Calculated properties

PBEsol predicts that perovskite SrTiO<sub>3</sub>:Sn (1 Sn_Ti per 8 f.u.) (stress-free, space group R3, pseudocubic axes a ≤ b ≤ c) (remark: the same calculation in r2SCAN+rVV10 missed its lab check; the cell is polar, so this may be a frozen ferroelectric's response; omits the quantum motion that keeps real SrTiO3 non-polar) has a soft-mode wavenumber along a of 127 cm⁻¹, a soft-mode wavenumber along b of 127 cm⁻¹, a c-axis soft-mode frequency of 127 cm⁻¹, a proportion of the ionic dielectric response along a arising from the soft phonon of 0.18, a soft-mode dielectric strength normalised to the sum over all polar phonons (E ∥ b) of 0.18 and a soft-mode fraction of the ionic dielectric constant along c of 0.18.

PBEsol gives TiO<sub>2</sub>:B,F (rutile, 1 B_Ti + 1 F_O in 8 f.u.) (space group P1, lowest-energy configuration sampled, fully relaxed at zero pressure, a ≤ b in the parent rutile frame) (remark: the same calculation in r2SCAN+rVV10 missed its lab check; the cell is polar, so this may be a frozen ferroelectric's response; undoped rutile TiO2 comes out much too soft) a soft-mode wavenumber along a of 76 cm⁻¹, a soft-mode wavenumber along b of 65 cm⁻¹, a c-axis soft-mode frequency of 138 cm⁻¹, a proportion of the ionic dielectric response along a arising from the soft phonon of 0.21, a soft-mode dielectric strength normalised to the sum over all polar phonons (E ∥ b) of 0.12 and a soft-mode fraction of the ionic dielectric constant along c of 0.31.

PBEsol predicts that anatase-phase TiO<sub>2</sub> in which 1 Y and 1 P replace Ti atoms in a cell of 8 formula units (lowest in energy of the configurations sampled, Cm structure relaxed to zero stress, undistorted anatase axes a ≤ b) (remark: the same calculation in r2SCAN+rVV10 missed its lab check; the anatase cell is partly reconstructed) has a soft-mode wavenumber along a of 63 cm⁻¹, a soft-mode wavenumber along b of 65 cm⁻¹, a c-axis soft-mode frequency of 178 cm⁻¹, a proportion of the ionic dielectric response along a arising from the soft phonon of 0.11, a soft-mode dielectric strength normalised to the sum over all polar phonons (E ∥ b) of 0.14 and a soft-mode fraction of the ionic dielectric constant along c of 0.19.

r²SCAN+rVV10 predicts that perovskite CaHfO3 ((001) film at -2% biaxial strain, space group P21/m, pseudocubic axes a ≤ b) (remark: this method missed its lab check; r2SCAN+rVV10 missed a lab check of how strain shifts anatase's soft mode) has a soft-mode wavenumber along a of 204 cm⁻¹, a soft-mode wavenumber along b of 134 cm⁻¹, a c-axis soft-mode frequency of 115 cm⁻¹, a proportion of the ionic dielectric response along a arising from the soft phonon of 0.11, a soft-mode dielectric strength normalised to the sum over all polar phonons (E ∥ b) of 0.31 and a soft-mode fraction of the ionic dielectric constant along c of 0.14.